First-principles data

r2SCAN meta-GGA predicts that rhombohedral MoLaN3 (R3c, No. 161) has a density of 7.00 g/cm³ and a cohesive energy of 5.88 eV/atom.
r2SCAN meta-GGA gives hexagonal strontium oxide (P6_3/mmc, No. 194) a calculated band gap of 3.5 eV. When SrO (Fm-3m) is measured, the band gap is 5.8 eV.
r²SCAN+rVV10 gives Ba2Pb (Fm-3m) a shear modulus of 10 GPa and a Young's modulus of 25 GPa.
r2SCAN meta-GGA predicts that hexagonal InGdLi (P6_3/mmc, No. 194) has a magnetic moment of 2.7 μB per atom.
the learned potential PET-OMATPES gives tetragonal Ni2LiCs3O4 (I4/mmm, No. 139) a height above the crystal of the lowest other structure found, in a learned potential at its own relaxed structures of -117 meV per atom.
GGA-PBE predicts that cubic Co2ScSb (Fm-3m, No. 225) has a largest atomic moment of 1.11 μB, a magnetisation of 0.39 T, a size of the spin polarisation at Fermi level of 100 % and a lead of parallel spins over the best other order of 81 meV per magnetic atom.
r2SCAN meta-GGA predicts that rhombohedral Bi3Sn3Ir2 (R-3, No. 148) has a magnetic moment of 0.0 μB per atom.
r²SCAN+rVV10 gives tetragonal CaCsP (P4/nmm, No. 129) a formation energy of -1.0 eV per atom.